Computed values

[r²SCAN with semicore states] amorphous InGaO_x (In/Ga = 1/1), In atom (bonded to 5 O at 2.09 to 2.21 Å), defect-free quenched configuration #5 (remark: such values missed their lab check, which had only other elements; a learned potential made the glass): ¹¹⁵In quadrupolar coupling constant C_Q = 102 MHz
[r2SCAN] ordered Hf0.5Zr0.5O2 (Pc), vacancy–Si complex (V(O)–Si(Hf)), at an O site coordinated by 2 Hf and 1 Zr (mean distance 2.11 Å), magnetic moment 1 μB in charge state -1 and 0 μB in charge state -2 (remark: it has rearranged away from the named sites; such values missed their lab check): Franck–Condon relaxation energy in charge state -1 after a vertical transition from charge state -2 = 0.92 eV, Huang–Rhys factor in charge state -1, starting from the geometry of charge state -2 = 33, effective phonon energy at charge -1, -1/-2 configuration coordinate = 22 meV, Franck–Condon relaxation energy in charge state -2 after a vertical transition from charge state -1 = 0.79 eV, Huang–Rhys factor in charge state -2, starting from the geometry of charge state -1 = 21, effective phonon energy at charge -2, -1/-2 configuration coordinate = 28 meV
[r²SCAN+rVV10] shorted FeCAP made of (001)-oriented Pca21 HfO2 and (111)-oriented, titanium-terminated TiN electrodes, 8 cation planes thick, rock-salt TiN strained to fit the film, abrupt single-domain model, polarization counted from cubic fluorite, with 1/2 F added for each outermost cation at its top interface (remark: not checked against measurements): difference in electron barrier height averaged over both contacts (upward minus downward polarisation) = -0.36 eV, energy difference between the two polarisation directions (upward minus downward) = -0.19 J/m², top-electrode voltage at which both polarization states are equally stable (to first order) = 0.18 V
[r2SCAN] Be-doped polar orthorhombic ZrO2 (Pca2₁) with Be on 3.12% of cation sites and charge-compensating vacancies on 1.56% of O sites, epitaxially strained to the (111) plane of the polar phase at +2% biaxial strain, in its own lowest-energy orientation, single Zr31BeO63 SQS (remark: not checked against measurements): shortest edge length of the pseudo-cubic unit cell = 5.111 Å, intermediate pseudo-cubic cell parameter = 5.132 Å, longest edge of the pseudocubic cell = 5.329 Å
[rev-vdW-DF2] S incorporated interstitially just under the mixed Al–Rh termination of RhAl(110), 1.3 S nm⁻², minimum-energy site for 2.15 Å ≤ depth ≤ 4.3 Å (remark: metastable, as a structure with a displaced host atom lies lower): maximum atomic displacement d_max in the host = 0.86 Å, deformation energy E_def of the host lattice = 3.96 eV
[r2SCAN] W2N (I4_1/amd), freestanding 0.8-nm-diameter nanowire oriented along the [100] direction, W12N6 per period, 18 atoms in total (remark: this method missed its lab check on elements' work functions; partly reconstructed from the ideal cut): electron work function = 4.13 eV
[r²SCAN ΔSCF on r²SCAN+rVV10 geometries] amorphous Al2O3 with 7.2 OH groups/nm², C atom (in a molecule with no bond to the surface; bonded to 2 H, C and Ru; one of 2 alike) of intact adsorbed (2,4-dimethylpentadienyl)(ethylcyclopentadienyl)ruthenium, adsorbed at an areal density of 0.90/nm² (remark: its lab check passed, but had no case like this; one small patch, and a learned potential made the glass; the surface is metastable, as it has a lower form): BE(C 1s) relative to E_vac of the surface prior to adsorption (single-line experimental calibration) = 288.78 eV
[LDA] Sr-site co-doped Ruddlesden-Popper Sr5Ti4O13 (2 La + 2 Na per 2-formula-unit cell), lowest-energy arrangement found, stress-free relaxation, SG P1, a ≤ b per the ideal Ruddlesden-Popper cell, single domain at 0 K with strain fixed (remark: the same calculation in r2SCAN+rVV10 missed its lab check; the cell is polar, so this may be a frozen ferroelectric's response): large-signal εr (E ∥ b, ±1 MV/cm) = 99.0, electric-field-induced polarisation at 1 MV/cm along the stiffer of +b and −b = 8.49 μC cm⁻², b-axis energy storage density (ESD) at 1 MV/cm in the stiffer sense = 4.07 J/cm³, induced dipole moment per unit volume at 1 MV/cm along the dielectrically softer sense of b = 8.86 μC cm⁻², stored energy density at 1 MV/cm along the b axis for the softer field polarity = 4.32 J/cm³